Simulation summary

rev-vdW-DF2 run on reaction SiH3CH3* → CH3* + SiH3* on Si-terminated IrSi(011) (axes b < a < c) precovered with 2.5 CH2CHCH2 per nm², 1.57 nm² cell (remark: this method missed its lab check on clean surfaces' barriers; the layer rearranges into a higher form than its reference, and a lower one may exist) finished: activation energy of the reverse reaction from the separately adsorbed products = 3.39 eV
r2SCAN+rVV10//rev-vdW-DF2 run on bond scission SiH2Cl2* → SiH2Cl* + Cl* on the δ-Ni2Si(100) slab (b < a < c) terminated in Ni and precovered with 22.9 Ni per nm², 1.05 nm² cell (remark: the same calculation in rev-vdW-DF2 missed its lab check on clean surfaces' barriers; may include the slab's own magnetism; the path may rise further; only an estimate, as no saddle converged; further bonds break past the saddle) finished: activation energy of the reverse reaction from the separately adsorbed products = 2.41 eV, transition-state level on the energy profile, with the gas-phase reactant as zero = -1.09 eV
rev-vdW-DF2 run on elementary step SiH3Cl* → SiH3* + Cl* on the Si termination of tetragonal WSi2(112) at 16.9 nm⁻² F precoverage, 1.24 nm² cell (remark: this method missed its lab check on clean surfaces' barriers; the surface itself rearranges; the layer rearranges into a higher form than its reference, and a lower one may exist; the layer has a lower arrangement that the search missed; may include a further rebuilding of the surface) finished: activation energy of the reverse reaction from the separately adsorbed products = 3.15 eV
RPBE//rev-vdW-DF2 run on scission of SiH3CH3* into CH3* and SiH3* on Si-terminated MoSi2 (112) in its tetragonal form, precovered with 6.5 Br atoms per nm², 1.24 nm² cell (remark: the surface itself rearranges; the layer rearranges into a higher form than its reference, and a lower one may exist; the layer has a lower arrangement that the search missed) finished: activation energy of the reverse reaction from the separately adsorbed products = 2.63 eV
optB88-vdW//rev-vdW-DF2 run on the reaction CH3CH2I* → CH2CH2I* + H* on Ru(0001) precovered with 2.5 acac per nm², 1.59 nm² cell, acac: acetylacetonate (remark: the same calculation in rev-vdW-DF2 missed its lab check on clean surfaces' barriers; an adsorbed state may be short-lived; the barrier may be too high, as the path starts above the reactants' lowest state) finished: activation energy of the reverse reaction from the separately adsorbed products = 1.07 eV
RPBE//rev-vdW-DF2 run on I elimination from adsorbed SiH2I2 to adsorbed SiH2I on Si-terminated PtSi(011) (lattice axes b < a < c) carrying 17.7 Pt/nm², 1.58 nm² cell (remark: the surface itself rearranges; an adsorbed state may be short-lived; the saddle is mainly another motion than the bond's breaking; further bonds break past the saddle) finished: activation energy of the reverse reaction from the separately adsorbed products = 1.83 eV
r2SCAN+rVV10//rev-vdW-DF2 run on the reaction SiH3Cl* → SiH3* + Cl* on Ru/Si-terminated CsCl-type RuSi(110) precovered with 16.5 Ru per nm², 0.97 nm² cell (remark: the same calculation in rev-vdW-DF2 missed its lab check on clean surfaces' barriers; the surface itself rearranges; the program warned about an electronic state; may include the slab's own magnetism; only an estimate, as no saddle converged; a reactant or product has no intact minimum) finished: activation energy of the reverse reaction from the separately adsorbed products = 3.78 eV
RPBE//rev-vdW-DF2 run on dissociation of SiH3CH3* into SiH2CH3* and H* on the Si-terminated C54 TiSi2(111) surface precovered with 5.9 I atoms/nm², 1.36 nm² cell (remark: the surface itself rearranges; the layer has a lower arrangement that the search missed; the layer rearranges into a higher form than its reference, and a lower one may exist) finished: activation energy of the reverse reaction from the separately adsorbed products = 0.41 eV